DFT results

1. hydroxylated wurtzite ZnO(0001) with a bridging OH density of 5.6 × 10¹⁴ cm⁻², surface O atom (bonded to Zn, and to Cl of the adsorbate; accepting an H bond from O; 0.7 Å above the adsorbate-free surface's top heavy atom) beside reacted Cl2 (split into Cl (on Zn) and Cl (on O and Zn)), at a coverage of 0.92/nm²: r2SCAN+rVV10 (remark: the slab has an unscreened polarization field; other products may be lower) d_O-Zn 2.00 angstrom, O(surface)-Cl(adsorbate) bond distance 1.69 angstrom, hydrogen-bond distance to the H of the donor O–H group 1.68 angstrom